compound, system, method, remark, reactive adsorption energy from the gas (negative if exothermic) [eV]
"ClF3/hydroxylated bixbyite In2O3(111), bridging OH density 3.4 nm⁻²", "coverage 0.56 per nm², reacted: split into OFCl (with O from the surface, unbound) and 2 × F (on In), 2 Cl-F bonds opened", r²SCAN+rVV10, not checked against measurements; other products may be lower, -3.05
NH2 on the fully Ge–H terminated Ge(110) surface, "coverage 0.74 per nm², reacted: NH3 (with H from the surface, unbound)", HSE06-D3//r²SCAN+rVV10, not checked against measurements; other products may be lower, -1.91
AlEt3 adsorbed on bare monoclinic HfO2(001), "coverage 0.95 per nm², reacted: split into AlC4H10 (on Hf and O) and C2H5 (on Hf), 1 Al-C bond opened", HSE06-D3//r²SCAN+rVV10, "not checked against measurements; counts from the monomer, though the vapour can be largely dimers; the surface is metastable, as it has a lower form; other products may be lower", -3.96